Computed values

p(2×2)-O on Ru(0001) at a quarter monolayer in hcp hollows, band of the bend of CH bonded to two C and Pt (mixed with the C-C stretch of CH bonded to two C and Pt; rock of CH3 bonded to C; the 4th highest in wavenumber of 7 such; one mode per cell) at the reacting site after the step Pt(MeCp)Me3 → Pt(MeCp)Me2* + Me*, cell area 1.0 nm²
functional: rev-vdW-DF2
remark: not checked against measurements; the product may have lower forms
surface-normal component of the infrared intensity per cell: 0.6 km/mol

AlN(10-10), with one OH on each top Al and one H on each top N, W atom (bonded to 6 F, and to O of the surface) of intact adsorbed WF6, coverage 1.08 per nm²
functional: HSE06 ΔSCF on r²SCAN+rVV10 geometries
remark: not checked against measurements; the surface is metastable, as it has a lower form; partly dissociated, with a bond stretched by over 18%; at best metastable, as a reacted form is lower; a bond of the surface opens; less sure, as electrons probably drifted into a level that the hole pulls down; less sure for a transition metal in a compound
W 4f7/2 chemical shift referenced to the tungsten atom bonded to 6 F in the free WF6 molecule: -3.60 eV

the gas-phase protolysis NbF5 + PH3 → Nb(PH2)F4 + HF
functional: PW6B95-D3(BJ)//ωB97X-D3(BJ)
remark: the same calculation in ωB97M-V missed its lab check on transition metals' reaction enthalpies
ΔH_rxn at 298 K: 112.7 kJ/mol

monoclinic hafnium(IV) oxide, Si–W complex (SiHf–WHf), charge -1, spin 1/2, about C1 symmetry, nucleus: O with 1 Si at 1.67 Å and 2 Hf at 2.11 to 2.19 Å, 4.89 Å from the atom with the most spin
functional: r²SCAN on HSE06 geometries
remark: may be spin-contaminated; in a test radical the isotropic part was over 25% off the all-electron value
¹⁷O isotropic hyperfine coupling constant: 63.3 MHz
A_dip(¹⁷O) (A∥ = A_iso + 2A_dip): 8.31 MHz

rutile tin(IV) oxide (space group P42/mnm, no. 136), Al–Sb complex (AlSn–SbSn), charge +1, spin 1/2, about C1 symmetry, nucleus: Sn with 6 O at 2.03 to 2.22 Å, 2.22 Å from the atom with the most spin, the lower in isotropic coupling's size of 2 such
functional: r²SCAN on HSE06 geometries
Voronoi spin population of the atom: -0.007 electrons

Ru(acac)2 adsorbed on Al-terminated RuAl(100) precovered with 13.6 O per nm², 1.61 nm² cell, acac: acetylacetonate
functional: rev-vdW-DF2
remark: the surface itself rearranges; the layer rearranges into a lower form than its reference; an adsorbed state may be short-lived; the layer has a lower arrangement that the search missed; the search may have missed a lower arrangement of the layer; may include a further rebuilding of the surface
shortest Ru-Al distance (adsorbate Ru, surface Al): 2.88 Å
shortest O-Al distance (adsorbate O, surface Al): 1.83 Å
r_max(C–C), adsorbate-internal bonds: 1.50 Å
maximum Ru-O bond length within the adsorbate: 2.12 Å
maximum C-O bond length within the adsorbate: 1.34 Å
maximum Ru-C bond length within the adsorbate: 2.19 Å

h-BN (space group P63/mmc), Mg on B's site next to a vacancy of N, at the measured lattice, charge -1, spin 1/2, about Cs symmetry, nucleus: N with 3 B at 1.43 to 1.46 Å, 1.46 Å from the atom with the most spin, mean of 2 alike
functional: PBEsol on HSE06 geometries
¹⁴N isotropic hyperfine coupling constant: -2.25 MHz
¹⁴N anisotropic hyperfine constant b (A∥ = a + 2b): 0.47 MHz
¹⁴N nuclear quadrupole coupling constant: -0.52 MHz
Voronoi spin population of the atom: 0.012 electrons

aqueous-phase conversion of [TaO(C3H2O4)(OH)2(H2O)]⁻ to [Ta(C3H2O4)(C3H3O4)(OH)3]⁻ by C3H4O4 with release of H2O, ligand, in any protonation state: malonate
functional: ωB97M-V/SMD//B3LYP-D4 with 12 explicit outer waters
remark: not checked against measurements, and ωB97M-V/SMD's mean absolute error on binding constants is 2.5 log units
logarithmic equilibrium constant log K at 25 °C: 2.7
Δ_rG° at 25 °C: -15.6 kJ/mol

In-Ga-Zn oxide (amorphous, 2:3:1 metal atomic ratio), Ga atom (bonded to 6 O; 2.51 Å from the defect) at interstitial H (charge +1; as a hydroxyl; nearest metals Ga at 2.4 Å, Ga at 2.5 Å, In at 2.7 Å, Ga at 2.9 Å and Ga at 3.0 Å)
functional: DFT (r2SCAN)
remark: not checked against measurements; a learned potential made the glass; without the cell's charged background, about 0.2 eV higher per unit of positive charge; with the core hole its sign may differ
Ga 1s binding energy shift in the initial-state approximation, relative to the Ga mean in the pristine film: -0.05 eV
ΔE_B(Ga 1s, initial state) with respect to the same site in the defect-free cell: 0.28 eV

a-GaZnO (Ga:Zn = 1:5), O atom (bonded to 1 Ga and 2 Zn at 1.84 to 1.95 Å), melt-quench model no. 4, without defects
functional: r²SCAN with semicore states
remark: such values missed their lab check; a learned potential made the glass
C_Q (e²qQ/h) of ¹⁷O: 5.27 MHz

α-cristobalite SiO2(101) with 4.9 single silanols per nm², band of the Si-O stretch of OH bonded to Si (mixed with the bend of OH bonded to Si; motion of the slab's own bonds; the lower in wavenumber of 2 such; 2 modes per cell) at the reacting site after the step O-H* + MoOCl4 → O-MoOCl3* + HCl, 1.6 nm² cell
functional: r²SCAN+rVV10
remark: the product may have lower forms
average interatomic distance in the bonds that stretch: 1.632 Å
Cartesian interatomic force constant along the bond: 25.7 eV/Å²

CaMgSi2O6 (amorphous), reaction Ca-O + H2 → Ca-H + H-O of one molecule with one Ca-O bond, for one 2.31 Å bond chosen for a low-energy transition state, attacked Ca bonded to 6 O, leaving O bonded to 1 Si and 2 Ca at 108° and 132° to that bond
functional: r²SCAN+rVV10
remark: not checked against measurements; a learned potential made the glass; the search is unsure in glasses with a metal
initial-state energy (molecule next to the bond) referenced to the free gas and the bare glass: -0.02 eV

disilicon dinitride oxide (space group Cmc21, no. 36), Cr at the Si position (CrSi), charge 0, spin 1, about C1 symmetry, nucleus: N with 2 Si at 1.71 Å and 1 Cr at 1.83 Å, 1.83 Å from the atom with the most spin
functional: hybrid DFT (HSE06)
smallest-magnitude principal value of the ¹⁴N hyperfine tensor: -3.19 MHz
¹⁴N principal hyperfine coupling constant (middle by magnitude): -4.74 MHz
largest-magnitude principal value of the ¹⁴N hyperfine tensor: -6.83 MHz
core spin-polarisation contribution to the ¹⁴N Fermi contact term: -0.04 MHz

entrance-channel complex of the gas-phase Ga(CH3)3 + CF3 → Ga(CH2)(CH3)2 + CHF3 abstraction, in the doublet electronic state
functional: r²SCAN-D4//ωB97X-D3(BJ)
remark: not checked against measurements
ΔH(298 K) relative to separated reactants: -16.8 kJ/mol

monoclinic zirconium(IV) oxide (space group P21/c, no. 14), Nb–O complex (Nb_Zr–O_i), charge -2, spin 1/2, about C1 symmetry, nucleus: O with 2 Zr at 2.03 to 2.13 Å and 1 Nb at 2.06 Å, 2.06 Å from the atom with the most spin
functional: hybrid DFT (HSE06)
smallest-magnitude principal value of the ¹⁷O hyperfine tensor: -5.29 MHz
¹⁷O A-tensor eigenvalue of intermediate magnitude: 7.07 MHz
¹⁷O HFC principal value A_ii (greatest in magnitude): 7.41 MHz
core-polarisation term of the isotropic ¹⁷O HFCC: 1.69 MHz

amorphous In-Zn oxide (In:Zn = 1:3), O atom (bonded to 4 Zn; 3.17 Å from the defect) at an O vacancy holding one H (charge -1; as H on metal; the missing O was bonded to 3 In and 1 Zn; nearest metals Zn at 1.8 Å, In at 1.9 Å, Zn at 2.0 Å, In at 2.8 Å and In at 3.7 Å)
functional: HSE06 on r²SCAN geometries
remark: such values missed their lab check; a learned potential made the glass; it may ionize in a larger cell; metals trap two of the electrons, and in HSE06 such forms are almost never as stable as charge +1; includes a lasting rearrangement of the glass
C_Q (e²qQ/h) of ¹⁷O: 1.91 MHz